O8TiV2Zn in C2/m
functional: r2SCAN meta-GGA
heat of formation: -2.6 eV per atom

AlInS3 in Cc
functional: r2SCAN meta-GGA
heat of formation: -1.0 eV per atom

ThTcSi in Pnma
functional: r2SCAN meta-GGA
heat of formation: -0.7 eV per atom

Au2IrY2 in I4/mmm
functional: r2SCAN+rVV10
heat of formation: -0.8 eV per atom